DFT results

hybrid DFT (HSE06) run on CoRh2Te4, (001) film, about 12 Å thick (on the ordered crystal's own axes), with Se for the outermost Te finished: computed band gap = 0.00 eV
DFT-PBEsol run on Ti2CoGa3 (P63/mmc), (10-10) surface, 8.7 Å film finished: density of states within about 0.2 eV of the Fermi level = 0.956 states/eV per atom, spin polarisation near the Fermi level = -4.90 %, largest spin moment on one atom = 0.523 μB